When amorphous Sn-Zn-In-Ga-O (cation ratio Sn:Zn:In:Ga = 63:18:14:5) is calculated with r2SCAN with HSE06's shift (remark: a learned potential made the glass), the refractive index n at λ = 633 nm is 2.078.
When amorphous Zn53Ge25Si13Sn9 oxide is calculated with r2SCAN+rVV10 (remark: a learned potential made the glass), the ρ is 5.041 g/cc, the Young's modulus is 95.7 GPa, the average cation coordination is 4.52, the mean bond distance is 1.915 Å and the formation energy relative to the pure elements is -1.87 eV per atom.
We ran r2SCAN with HSE06's shift on amorphous germanium-phosphorus-tellurium-selenium (44 at.% Ge, 14 at.% P, 24 at.% Te and 18 at.% Se) (remark: a learned potential made the glass; this method failed a lab check: Tauc gap, between like materials) and found that its calculated E_g (Tauc) is 0.459 eV.
We ran r2SCAN with HSE06's shift on amorphous (Ti0.8Si0.2)O2 (remark: a learned potential made the glass) and found that its calculated E_g (Tauc) is 4.17 eV and its refractive index n at λ = 633 nm is 2.209.
When amorphous Hf62Si38 oxynitride with 50% N is calculated with r2SCAN+rVV10 (remark: a learned potential made the glass), the ρ is 7.362 g/cc, the Young's modulus is 144 GPa, the average cation coordination is 5.11, the mean bond distance is 2.005 Å and the formation energy relative to the pure elements is -2.38 eV per atom.
We ran r2SCAN on amorphous Hf-Nb-Si-O (cation ratio Hf:Nb:Si = 66:20:14) (remark: a learned potential made the glass) and found that its ε(0) is 15.7.
We ran r2SCAN on amorphous Ca-doped SiO2 (23 cation % Ca) (remark: a learned potential made the glass) and found that its ε(0) is 5.93.
We ran HSE06 on amorphous Si37O40.9N22 (remark: a learned potential made the glass) and found that its calculated band gap E_g including band-tail states is 4.85 eV.
When amorphous IGTO (In:Ga:Sn = 48:38:14) is calculated with r2SCAN (remark: a learned potential made the glass), the ε(0) is 15.2.
We ran r2SCAN with HSE06's shift on amorphous germanium-antimony-selenium-sulfur (50 at.% Ge, 13 at.% Sb, 16 at.% Se and 21 at.% S) (remark: a learned potential made the glass) and found that its refractive index n at λ = 1550 nm is 4.197.
We ran r2SCAN+rVV10 on amorphous Hf-Ti-Al-O (cation ratio Hf:Ti:Al = 50:39:11) (remark: a learned potential made the glass) and found that its ρ is 6.831 g/cc, its Young's modulus is 137 GPa, its average cation coordination is 5.91, its mean bond distance is 2.019 Å and its formation energy relative to the pure elements is -3.51 eV per atom.
When amorphous ITO (In:Sn = 67:33) is calculated with r2SCAN with HSE06's shift (remark: a learned potential made the glass), the refractive index n at λ = 633 nm is 2.125.
When amorphous Mg-doped In2O3 (18 cation % Mg) is calculated with r2SCAN (remark: a learned potential made the glass), the ε(0) is 16.0.
We ran a learned potential on amorphous silicon-arsenic-tellurium-selenium (13 at.% Si, 28 at.% As, 52.5 at.% Te and 6.5 at.% Se) and found that its ρ is 4.820 g/cc, its number of atoms per unit volume is 30.00 atoms/nm³ and its average coordination number Z is 2.612.
When amorphous Hf-Y-O (cation ratio Hf:Y = 65:35) is calculated with r2SCAN+rVV10 (remark: a learned potential made the glass), the ρ is 7.928 g/cc, the Young's modulus is 125 GPa, the average cation coordination is 6.33, the mean bond distance is 2.172 Å and the formation energy relative to the pure elements is -3.78 eV per atom.
We ran r2SCAN with HSE06's shift on amorphous Si-Zn-O (cation ratio Si:Zn = 61:39) (remark: a learned potential made the glass) and found that its refractive index n at λ = 633 nm is 1.599.